compound  space group  system  theory  remark  result
intermetallic ZrTiCu  No. 129  substitutional hafnium impurity at the titanium site (Hf_Ti), substitution level 1/8  DFT (r2SCAN)  -  lattice parameter a 3.094 angstrom; unit cell dimension c 10.89 angstrom; mean dopant-site bond length (CN = 8) 2.818 angstrom; relative change in volume per atom 1.345 %
niobium nitride Nb4N5  No. 87  substitutional sulfur impurity at the nitrogen site (S_N) (4-fold site), substitution level 1/20  DFT (r2SCAN)  -  electronic density of states near the Fermi level (within about 0.4 eV) 0.306 states/eV per atom
intermetallic Ni2InSn2  No. 59  -  DFT (PBEsol)  -  bulk elastic modulus 105 GPa
CaI6KSb  No. 149  -  hybrid DFT (HSE06)  -  calculated Eg^dir 3.249 eV
lanthanum copper phosphide LaCu2P2  No. 164  -  DFT (PBEsol)  -  average volume per atom 17.8 Å^3/atom
cadmium mercury zinc sulfide CdHg4Zn3S8  No. 156  neutral vacant mercury site (Va_Hg) (site 3 of 4), 48-atom supercell, referenced to the pure elements  DFT (r2SCAN)  -  energy of formation 2.46 eV
monazite-type lanthanum orthovanadate  -  substitutional cerium impurity at the lanthanum site (Ce_La), substitution level 1/4  DFT (PBEsol)  -  total magnetic moment per cell 1 μ_B; maximum spin magnetic moment on a single atom 0.850 μ_B
intermetallic Mo4Pd3Pt5  No. 5  -  EAM (force field)  -  average volume per atom 15.4 Å^3/atom
strontium aluminum niobate  No. 225  substitutional iridium impurity at the niobium site (Ir_Nb), substitution level 1/4  DFT (r2SCAN)  doubtful: two programs disagree under PBEsol  maximum spin magnetic moment on a single atom 1.094 μ_B
Ge2Nb5Sb  No. 140  neutral antimony-on-niobium antisite (Sb_Nb) (11-fold site), periodic cell with 32 atoms  DFT (r2SCAN)  -  electronic density of states near the Fermi level (within about 0.4 eV) 0.521 states/eV per atom
In2Al2AsSb3  P1  (010) surface, 11.0 Å film  optPBE-vdW  doubtful: it includes the strain energy of another functional's geometry  γ_surf 0.53 J m-2
intermetallic CuIn2Sn2  No. 15  -  DFT (PBEsol)  -  lattice parameter a 6.404 angstrom; lattice parameter b 11.49 angstrom; unit cell dimension c 6.217 angstrom; ρ 7.706 g/cm^3; average nearest-neighbor distance ⟨dNN⟩ 2.710 angstrom; interaxial angle β in the conventional cell 92.14 degrees
InGaAl4N2P4  Cm  -  r²SCANh  -  calculated band gap Eg 1.61 eV
Cd7HgSe7Te  P3m1  neutral H interstitial, 48-atom cell, from the pure elements  PET-OMAD-S (machine-learned potential)  -  energy of formation 1.16 eV
intermetallic SrRhZnIn(11-20) slab  No. 160  film thickness 6.6 Å  r²SCAN+D3(BJ)  -  electron work function 3.37 eV
Rb2LiInF6  Fm-3m  -  RS-DDH  -  calculated maximum gap around the Fermi energy 10.58 eV; calculated gap between the highest occupied and lowest unoccupied levels 10.58 eV